Computed values

monoclinic HfO2 (P21/c), Sn on Hf's site, net spin 1 μB at charge -1 and 0 μB at charge -2
functional: HSE06
remark: one charge is never the lowest (negative U)
mass-weighted atomic displacement between the relaxed -1 and -2 charge states: 1.99 amu^½ Å
largest single-atom relaxation between charge states -1 and -2: 0.18 angstrom

diamond cubic Si (Fd-3m), interstitial N, net spin 1 μB at charge 0 and 0 μB at charge -1, in a metastable form at charge -1
functional: r2SCAN
remark: one charge would lose its carrier to a band
mass-weighted atomic displacement between the relaxed 0 and -1 charge states: 2.04 amu^½ Å
largest single-atom relaxation between charge states 0 and -1: 0.26 angstrom

HfZrO<sub>4</sub> (Pc), Cu incorporated on the Hf sublattice (CuHf), net spin 3 μB at charge +2 and 4 μB at charge +1, in a metastable form at charge +2
functional: HSE06
remark: the same atoms are lower as another defect; may be a broken-symmetry spin state; one charge is never the lowest (negative U); the spin is unsure
mass-weighted atomic displacement between the relaxed +2 and +1 charge states: 3.20 amu^½ Å
largest single-atom relaxation between charge states +2 and +1: 0.16 angstrom

4H-SiC, Be incorporated on the Si sublattice (BeSi), on the hexagonal site of Si, net spin 2 μB at charge 0 and 1 μB at charge -1
functional: r2SCAN
remark: the spin is unsure
mass-weighted atomic displacement between the relaxed 0 and -1 charge states: 0.63 amu^½ Å
largest single-atom relaxation between charge states 0 and -1: 0.14 angstrom

InGaZnO<sub>4</sub> (P2/m), missing Ga atom (VGa), with its cations ordered, net spin 0 μB at charge -1 and 1 μB at charge -2, in a metastable form at charge -1
functional: HSE06
remark: one charge is never the lowest (negative U); the same atoms are lower as another defect; a lower electronic state was found
mass-weighted atomic displacement between the relaxed -1 and -2 charge states: 3.19 amu^½ Å
largest single-atom relaxation between charge states -1 and -2: 0.19 angstrom

wurtzite GaN (P63mc), Re on Ga's site, net spin 1 μB at charge +1 and 0 μB at charge 0
functional: DD-r²SCAN
mass-weighted atomic displacement between the relaxed +1 and 0 charge states: 1.55 amu^½ Å
largest single-atom relaxation between charge states +1 and 0: 0.09 angstrom

zinc-blende SiGe, Y incorporated on the Si sublattice (YSi), an ordered alloy, net spin 0 μB at charge +1 and 1 μB at charge 0
functional: r2SCAN
mass-weighted atomic displacement between the relaxed +1 and 0 charge states: 9.53 amu^½ Å
largest single-atom relaxation between charge states +1 and 0: 0.70 angstrom

β-Si<sub>3</sub>N<sub>4</sub> (P6<sub>3</sub>/m), Os incorporated on the Si sublattice (OsSi), net spin 2 μB at charge -4 and 1 μB at charge -5, in a metastable form at charge -4
functional: HSE06
remark: one charge is never the lowest (negative U); an unsure charge correction
mass-weighted atomic displacement between the relaxed -4 and -5 charge states: 1.54 amu^½ Å
largest single-atom relaxation between charge states -4 and -5: 0.09 angstrom

GaP, O incorporated on the P sublattice (OP), net spin 1 μB at charge 0 and 0 μB at charge -1
functional: r2SCAN
mass-weighted atomic displacement between the relaxed 0 and -1 charge states: 8.33 amu^½ Å
largest single-atom relaxation between charge states 0 and -1: 0.71 angstrom

low quartz (SiO<sub>2</sub>), H–Mg defect pair (H<sub>i</sub>–Mg<sub>Si</sub>), net spin 1 μB at charge 0 and 0 μB at charge -1
functional: DD-r²SCAN
mass-weighted atomic displacement between the relaxed 0 and -1 charge states: 3.79 amu^½ Å
largest single-atom relaxation between charge states 0 and -1: 0.60 angstrom

diamond (C), substitutional Ni atom (NiC), net spin 3 μB at charge -1 and 2 μB at charge -2
functional: HISS
mass-weighted atomic displacement between the relaxed -1 and -2 charge states: 0.90 amu^½ Å
largest single-atom relaxation between charge states -1 and -2: 0.10 angstrom

H_i point defect near the interface of a-HfO<sub>2</sub> on a-InGa<sub>3</sub>Zn<sub>2</sub>O<sub>8</sub>, 1.4 Å into the amorphous InGa3Zn2O8 from interface 1, bonded to 1 O at charge +1, bonded to 1 In + 1 Zn at charge -1
functional: HSE06
remark: one site in one model; one charge is only metastable; the glass itself may hold the carrier; includes a wider rearrangement of the stack; this method missed its lab check; includes rebonding
ΔQ between the relaxed geometries of charge states +1 and -1: 14.7 amu^½ Å